Calculated properties

Y3RuTl3Ge2 (P-62m) by DFT-HSE06 -> E_f -0.5 eV atom⁻¹
AgAuSn (F-43m, #216) by SevenNet-0 (machine-learned potential) -> E_f -0.1 eV atom⁻¹
GaAl4P4As (I-4, #82) by DFT-PBEsol -> E_f -0.5 eV atom⁻¹
YCo2B2 (I4/mmm, #139) by DFT-HSE06 (remark: doubtful: it includes the strain energy of another functional's geometry) -> E_f -0.4 eV atom⁻¹